Computed values

Formula & Space group & Case & Method & Remark & Result \\
\hline
clean TiN(100) & - & Cl atom (bonded to Ti of the surface) of the adsorbed product of the step TaCl5 → TaCl4* + Cl*, coverage 0.86 per nm² & r2SCAN ΔSCF on r2SCAN+rVV10 geometries & not checked against measurements; the product may have lower forms & ΔE$_B$(Cl 2p3/2) + Φ(adsorbate-free surface), relative to the average over 5 Cl bonded to Ta in gaseous TaCl$_5$ -5.34 eV; initial-state part of the Cl 2p3/2 shift (relative to Cl bonded to Ta in gaseous TaCl5, a mean over 5 such atoms, after adding the adsorbate-free surface's work function) -3.40 eV; final-state (screening) part of the Cl 2p3/2 shift (relative to Cl bonded to Ta in gaseous TaCl5, a mean over 5 such atoms, after adding the adsorbate-free surface's work function) -1.94 eV \\
bare W(110) & - & surface W atom (bonded to 10 W, and to C and Co of the adsorbate; level with the adsorbate-free surface's top heavy atom) beside the adsorbed product of the step Co(C5H5)(CO)* → Co(C5H5)* + CO* (earlier: CoCp(CO)2 dissociates at its bond to CO), coverage 0.88 per nm² & r2SCAN on r2SCAN+rVV10 geometries & the product may have lower forms & ground-state q$_{Bader}$(W) 0.26 e; Bader charge on W in the core-hole state, including the charge of the hole -0.32 e \\
La/Al co-doped BaTiO$_3$ perovskite (4 La replacing Ba and 4 Al replacing Ti per 8 f.u.) & - & one quasi-random cell, stress-free, space group Cc, pseudocubic axes a ≤ b ≤ c, single domain at 0 K and fixed strain & PBEsol & the same calculation in r2SCAN+rVV10 missed its lab check; a very soft mode makes the permittivity uncertain along one axis & lowest principal static k-value 58.9; intermediate principal static relative permittivity 68.6; largest principal component of the total (electronic + ionic) static dielectric tensor 117 \\
reaction Al(dmap)(CH3)* → Al(dmap)* + CH3* on Al/Cu-terminated η2-CuAl(001) (axes b < c < a) & - & dmap: 1-dimethylamino-2-propoxide & optB88-vdW//rev-vdW-DF2 & this method puts whole depositions too far uphill & surface reaction energy ΔE, each adsorbate in its own cell -0.04 eV \\
α-Al$_2$O$_3$ & R-3c & Y$_{Al}$–V$_{O}$ complex, charge 0 & r2SCAN & such values missed their lab check & initial-state O 1s core-level binding energy shift relative to the pristine crystal for an atom 3.1 Å from the defect center (higher value of 2 inequivalent site types at that distance) 0.10 eV; initial-state ΔE$_B$(O 1s), defective minus perfect crystal, for a single atom 3.3 Å from the defect centre (lower signed value of 2 site types there) 0.03 eV; initial-state O 1s core-level binding energy shift relative to the pristine crystal for an atom 3.3 Å from the defect center (higher value of 2 inequivalent site types at that distance) 0.12 eV; O 1s binding energy shift relative to defect-free bulk in the initial-state approximation (single atom 4.9 Å from the defect centre) -0.24 eV \\
wurtzite ZnO & - & substitutional K impurity at the Zn site, q = -1, defect density 1×10²⁰ cm⁻³, without phonon-carrier scattering & PBEsol (partly with r2SCAN force constants) + T-matrix and Boltzmann transport & the same calculation in r2SCAN missed its lab check on dopants that give free carriers & mean rate of pure mass-difference scattering of phonons by defects at 1.5 THz 0.15 ns⁻¹; mean rate of pure mass-difference scattering of phonons by defects at 2 THz 0.50 ns⁻¹; mean rate of pure mass-difference scattering of phonons by defects at 3 THz 5.8 ns⁻¹; mean rate of pure mass-difference scattering of phonons by defects at 4 THz 14 ns⁻¹ \\
monoclinic HfO$_2$ & - & Ir$_{i}$ defect, charge +2, spin 1/2, about Ci symmetry, nucleus: O with 4 Hf at 2.19 to 2.28 Å, 2.64 Å from the atom with the most spin, mean of 2 alike & r2SCAN on HSE06 geometries & the sign means little, as η is near 1 & ¹⁷O NQCC -1.75 MHz \\
Si$_4$O$_5$N$_2$ in non-crystalline form & - & reaction Si-N + HCl → Si-Cl + H-N of one molecule with one Si-N bond, at one 1.73 Å bond picked as typical, with the attacked Si bonded to 2 O and 2 N, and the leaving N to 3 Si at angles of 107° and 129° to the bond, before the molecule comes & r2SCAN+rVV10 & a learned potential made the glass & net Bader charge of the silicon atom under attack 3.18 e; QTAIM charge of the leaving N atom -2.31 e \\
rhombohedral perovskite AlLaO$_3$ & - & Si$_{i}$ defect, with the pure elements as reservoirs & rev-vdW-DF2 with HSE06 band edges & a lower state may be missing; an unsure finite-size correction; not checked against measurements & formation energy (E$_F$ = E$_g$/2) 5.43 eV; energetically most favorable charge state, Fermi level halfway between VBM and CBM 4 e \\
orthorhombic RhSi & Pnma & Cu$_{Rh}$ defect & r2SCAN & - & QTAIM atomic charge q(Cu) 0.00 e; Cu site moment, m(Cu) 0 μB; relaxation volume -0.5 Å^3; d$_{min}$(Cu-Si) 2.43 Å; d$_{min}$(Cu-Rh) 2.75 Å \\
initially bare (001)-oriented monoclinic WO$_3$ with 2.8 × 10¹⁴ S atoms/cm² incorporated in place of O & - & 1.08 nm² cell & r2SCAN+rVV10 & from a provisional projection & baseline mean ICOHP per surviving W–O back bond, prior to modification, surface W that goes on to bond 1 added S -5.45 eV; mean ICOHP of the intact W–O back bonds after modification, for surface W bonded to 1 added S -5.47 eV \\
hexagonal AlTa$_2$C & P6$_3$/mmc & vacancy-mediated migration of K, on Al's site, paired with a vacancy of Al & PBEsol on r2SCAN geometries & the same calculation in r2SCAN missed its lab check; diffusion in real samples may be far faster & Q with thermal equilibrium vacancies (relative to bulk Al) 3.53 eV \\